{"formula": "c-ZrO2 (111) slab in vacuum (Fm-3m, 5 cation layers)", "case": "at -1.5% biaxial strain, bare, held to its symmetry", "xc": "r2SCAN+rVV10", "remark": "not checked against measurements; keeps its phase only while its symmetry is held", "surface energy (mean of both faces, relative to the equally strained crystal) [J/m²]": 1.1, "energy relative to the bulk monoclinic (P21/c) phase without strain [meV per cation]": 461.6, "energy above the lowest structure found for this film [meV per cation]": 24, "magnitude of the difference between its faces' vacuum levels [eV]": 0.00}
{"formula": "free-standing HfO2 slab (parent phase: polar orthorhombic Pca21, orientation: (010), cation layers: 6)", "case": "polar c axis, 1 NH substituting for O per face in a 26 Å² surface cell", "xc": "LDA on r2SCAN+rVV10 geometries", "remark": "not checked against measurements", "surface energy (mean of both faces, relative to the crystal and free NH3 and H2O at 0 K) [J/m²]": 2.9, "energy relative to the bulk monoclinic (P21/c) phase and free NH3 and H2O at 0 K [meV per cation]": 849.2, "energy of the crystal that it was cut from relative to the bulk monoclinic (P21/c) phase [meV per cation]": 48.6, "energy change from the bare film (per O replaced by NH, taking up NH3 and giving off H2O, negative if favorable) [eV]": 1.302}
{"formula": "a free-standing (211) film of 5 cation layers cut from antipolar orthorhombic (Pbca) Hf0.5Zr0.5O2", "case": "indexed on a 10.0 × 5.2 × 5.1 Å cell, Hf and Zr in alternate planes, with 8 H2O taken up on each face per 90 Å² cell", "xc": "r2SCAN+rVV10", "remark": "this method missed its lab check", "surface energy (mean of both faces, relative to the crystal and free H2O at 0 K) [J/m²]": -0.2, "energy change from the bare film (per H2O taken up, negative if favorable) [eV]": -1.267}